DFT results

Formula & Space group & System & Method & Remark & Result \\
\hline
4H-SiC & P6$_{3}$mc & B on the C site (B$_\text{C}$), 4H, q = +1, S = 1, C(k) site, approx. Cs point group & HSE06 & such values missed their lab check; the ground state is unsure; not corrected for spin contamination; values under 150 MHz may be the supercell's & axial ZFS D$_{SS}$ from the spin-spin interaction alone 3250 MHz; spin-spin ZFS parameter abs(E$_{SS}$) 14 MHz \\
aqueous oxidation of the Si-Si bond of SiH(OSiH3)2-SiH3 (a cluster model of silicon's native oxide) by HO2⁻ & - & 3 extra explicit H2O, [etchant] = 1 M, multistep oxidation pathway & ωB97M-V/SMD//B3LYP-D4 & this method missed its lab check & G(reactant complex) − G(separated reactants) at 25 °C 28.6 kJ/mol; relative Gibbs energy of the intermediate adduct (25 °C, separated reactants taken as zero) -10.8 kJ/mol; ΔG(TS2) vs. separated reactants (Si–O forming, Si–Si and O–O breaking, 25 °C) 23.8 kJ/mol; G(product complex) − G(separated reactants) at 25 °C -557.9 kJ/mol \\
gaseous AlCl2(Me-amd) & - & name: dichloro(N,N'-dimethylacetamidinato)aluminium & PBE0-D3(BJ)//ωB97X-D3(BJ) & not checked against measurements; the ion is at best metastable & VDE (anion) 1.21 eV \\
hydrogen abstraction from HCOOH* by hfac* yielding HCOO* and Hhfac* on the (211) face of rhodium & - & Hhfac: hexafluoroacetylacetone (enol), hfac: hexafluoroacetylacetonate & r2SCAN+rVV10//rev-vdW-DF2 & the same calculation in rev-vdW-DF2 missed its lab check; the slab's lower magnetic state isn't used & reaction barrier referenced to the separately adsorbed reactants 0.14 eV \\